DFT-r2SCAN predicts that the (110) surface of LaPt2Ge (Pnma) (t_film = 7.7 Å) has an electronic density of states near the Fermi level (within about 0.2 eV) of 0.450 states/eV per atom.
DFT-r2SCAN gives a (100) surface slab of Ca2Ir2In (thickness t ≈ 10 Å (ordered-cell indices), Sr substitution at the outermost Ca sites) an electronic density of states near the Fermi level (within about 0.2 eV) of 0.486 states/eV per atom.
optPBE-vdW gives the (110) surface of LaYInGa (P4mm) (10.4 Å film) an electronic density of states near the Fermi level (within about 0.2 eV) of 0.923 states/eV per atom.
DFT-HSE06 predicts that the (001) surface of CaPtGa2 (Cmcm) (t_film = 13.8 Å) (remark: doubtful) has an electronic density of states near the Fermi level (within about 0.2 eV) of 0.382 states/eV per atom.
HSEsol predicts that the (10-11) surface of AlB2-type magnesium diboride (P6/mmm) (t_film = 12.7 Å) has an electronic density of states near the Fermi level (within about 0.2 eV) of 0.171 states/eV per atom.
DFT-PBEsol predicts that Mg4ScSe5 (I4/mmm) has an electronic density of states near the Fermi level (within about 0.2 eV) of 0.232 states/eV per atom, a Hill shear modulus of 39.80 GPa, an E_Hill of 99.60 GPa, a C11 of 127.0 GPa, a C12 of 47.18 GPa and a C13 of 30.86 GPa.
GAM gives the (010) surface of HfNbTi2C4 (Cm) (t_film = 7.8 Å) an electronic density of states near the Fermi level (within about 0.2 eV) of 0.313 states/eV per atom.
DFT (LDA) predicts that Ti2VSi6 (C222) has an electronic density of states near the Fermi level (within about 0.2 eV) of 0.345 states/eV per atom.
BLYP predicts that Ag4Zn (C2/m) has an electronic density of states near the Fermi level (within about 0.2 eV) of 0.271 states/eV per atom.
HSE12s predicts that Ni5Zn2As (I4/mmm) has an electronic density of states near the Fermi level (within about 0.2 eV) of 0.361 states/eV per atom.
DFT (LDA) gives the (110) surface of VPd (P4/mmm) (t_film = 9.4 Å) an electronic density of states near the Fermi level (within about 0.2 eV) of 1.254 states/eV per atom.
HSEsol gives a (100) surface slab of CoCu2Al4 (thickness t ≈ 12 Å (ordered-cell indices), Mg substitution at the outermost Al sites) an electronic density of states near the Fermi level (within about 0.2 eV) of 0.359 states/eV per atom.
DFT-r2SCAN gives In2CuAu3Sn3 (P3m1) an electronic density of states near the Fermi level (within about 0.2 eV) of 0.315 states/eV per atom.
DFT-r2SCAN predicts that the (100) surface of Mg8In3 (C2/m) (9.6 Å film) (remark: doubtful) has an electronic density of states near the Fermi level (within about 0.2 eV) of 0.529 states/eV per atom.
DFT-PBEsol predicts that the (100) surface of Au5Ag2Cu (I4/mmm) (6.0 Å film) has an electronic density of states near the Fermi level (within about 0.2 eV) of 0.318 states/eV per atom.
HISS gives the (100) surface of Ti4MoN4 (I4/m) (9.9 Å film) an electronic density of states near the Fermi level (within about 0.2 eV) of 0.326 states/eV per atom.